DFT results

With DFT-PBEsol, we obtain for NbAu2Co [P4/mmm, tetragonal] a density of states within about 0.2 eV of the Fermi level of 1.336 states/eV per atom, a mean Fermi velocity of 1.902 10⁵ m/s, a spin polarisation near the Fermi level of 41.00 % and a largest spin moment on one atom of 1.105 μB.
Calculations on Na3Mn2BiO6 [C2, monoclinic] with DFT-PBEsol yield a formation energy of -1.6 eV per atom.
With DFT-PBEsol, we obtain for RuCo2Ni [Cm, monoclinic] (external pressure of 8 GPa) a volume of 11 Å³ per atom.
Calculations on TiAg8 [I4/mmm, tetragonal] with DFT (LDA) yield a density of states within about 0.2 eV of the Fermi level of 0.713 states/eV per atom, a spin polarisation near the Fermi level of 10.39 % and a largest spin moment on one atom of 0.608 μB.